Calculated properties

Q: What does r²SCAN+rVV10 give for a neutral N vacancy (site 5 of 5) in In2Ga3N5 (space group R3m) (30-atom cell, from the pure elements)?
A: The defect formation energy is 3.76 eV.

Q: What does PET-MAD-S 1.6 (machine-learned potential) give for a neutral Sb-on-S antisite (site 1 of 4) in GeSb2S4 (space group R3m) (28-atom cell, from the pure elements) (remark: doubtful: it includes the strain energy of another functional's geometry)?
A: The defect formation energy is 1.22 eV.

Q: What does MACE-MPA-0 (machine-learned potential) give for a neutral Bi vacancy (site 2 of 3) in PtBi2 (space group P31m) (27-atom cell, Pt-rich)?
A: The defect formation energy is 0.90 eV.

Task: estimate the r²SCAN result for a neutral magnesium vacancy in MgAl<sub>2</sub> (space group P-3m1) (27-atom cell, Al-rich) (remark: doubtful: it includes the strain energy of another functional's geometry).
Answer: defect formation energy 0.88 eV

Q: What does LDA give for a neutral platinum-on-titanium antisite in Ti<sub>2</sub>PtAu (space group P4/mmm) (32-atom cell, from the pure elements) (remark: doubtful: it includes the strain energy of another functional's geometry)?
A: The defect formation energy is 0.11 eV.

Q: What does PBE give for a neutral aluminum-on-cobalt antisite in CoRuAl<sub>2</sub> (space group Fm-3m) (32-atom cell, from the pure elements)?
A: The defect formation energy is 0.66 eV.

Task: estimate the PBE result for a neutral boron vacancy in PbB<sub>2</sub>SnO<sub>6</sub> (space group R-3) (40-atom cell, from the pure elements) (remark: doubtful: it includes the strain energy of another functional's geometry).
Answer: defect formation energy 9.66 eV

Q: What does optB88-vdW give for a neutral selenium-on-lead antisite (site 2 of 2) in Pb<sub>3</sub>SSe<sub>2</sub> (space group Immm) (30-atom cell, from the pure elements)?
A: The defect formation energy is 2.27 eV.

Task: estimate the LDA result for a neutral Sb vacancy in Al2AsSb (space group R3m) (28-atom cell, from the pure elements) (remark: doubtful: it includes the strain energy of another functional's geometry).
Answer: defect formation energy 3.49 eV

Task: estimate the PBE+D3(BJ) result for a neutral indium-on-cadmium antisite in CdInAlO<sub>4</sub> (space group R3m) (28-atom cell, from the pure elements) (remark: doubtful: it includes the strain energy of another functional's geometry).
Answer: defect formation energy -0.58 eV

Q: What does PBE give for a neutral zirconium-on-lithium antisite (next to 2 Cu, 2 Li, 6 Nb and 1 Zr) in LiZrNbCu (space group Pmm2) (32-atom cell, from the pure elements)?
A: The defect formation energy is 0.30 eV.

Task: estimate the vdW-DF-cx result for a neutral yttrium vacancy (site 3 of 3) in Y<sub>3</sub>GaAlN<sub>5</sub> (space group Cm) (30-atom cell, from the pure elements) (remark: doubtful: it includes the strain energy of another functional's geometry).
Answer: defect formation energy 8.12 eV

Task: estimate the PBE result for a neutral Rb vacancy in RbLuSe2 (space group R-3m) (28-atom cell, from the pure elements).
Answer: defect formation energy 2.52 eV

Task: estimate the PBEsol result for a neutral barium vacancy (site 1 of 2) in Ba<sub>3</sub>CaRu<sub>2</sub>O<sub>9</sub> (space group P-3m1) (30-atom cell, from the pure elements).
Answer: defect formation energy 6.60 eV

Task: estimate the r²SCAN result for a neutral silicon vacancy in C40 molybdenum disilicide (27-atom cell, Si-rich).
Answer: defect formation energy 1.76 eV

Q: What does LDA give for a neutral copper vacancy (site 1 of 2) in BaCu<sub>3</sub>O<sub>4</sub> (space group Cmmm) (32-atom cell, from the pure elements) (remark: doubtful)?
A: The defect formation energy is 0.92 eV.

Task: estimate the PBEsol result for a neutral oxygen vacancy (next to 1 Al and 1 Ga) in ordered InGa<sub>0.5</sub>Al<sub>0.5</sub>O<sub>3</sub> (space group R3) (40-atom cell, from the pure elements).
Answer: defect formation energy 4.98 eV

Q: What does PET-OMAD-S (machine-learned potential) give for a neutral germanium-on-silicon antisite in SnGe<sub>4</sub>Si (space group P3m1) (24-atom cell, from the pure elements)?
A: The defect formation energy is -0.09 eV.

Q: What does MACE-MPA-0 (machine-learned potential) give for a neutral O vacancy (site 1 of 8) in HfZrTi2O8 (space group Pm) (24-atom cell, from the pure elements)?
A: The defect formation energy is 4.60 eV.

Task: estimate the rev-vdW-DF2 result for a neutral Zr interstitial in Hf2ZrS4Se2 (space group C2/m) (27-atom cell, from the pure elements) (remark: doubtful: it includes the strain energy of another functional's geometry).
Answer: defect formation energy -1.46 eV

Q: What does PET-MAD-S 1.6 (machine-learned potential) give for a neutral germanium vacancy (next to 2 Ge and 2 Si) in ordered Ge<sub>0.75</sub>Si<sub>0.25</sub> (space group Imm2) (32-atom cell, Ge-rich)?
A: The defect formation energy is 3.10 eV.

Q: What does r²SCAN give for a neutral Ni-on-Al antisite (next to 7 Al, 1 Ni and 3 Ru) in RuNiAl6 (space group P-6m2) (32-atom cell, from the pure elements) (remark: doubtful: it includes the strain energy of another functional's geometry)?
A: The defect formation energy is -1.05 eV.

Task: estimate the PET-OMAD-S (machine-learned potential) result for a neutral molybdenum-on-tantalum antisite in TaWMo<sub>2</sub>N<sub>4</sub> (space group P3m1) (32-atom cell, from the pure elements).
Answer: defect formation energy 1.14 eV

Task: estimate the PET-OMat-S (machine-learned potential) result for the neutral lithium interstitial in ordered Ga<sub>0.5</sub>Al<sub>1.5</sub>O<sub>3</sub> (space group R3) (40-atom cell, from the pure elements).
Answer: defect formation energy 0.57 eV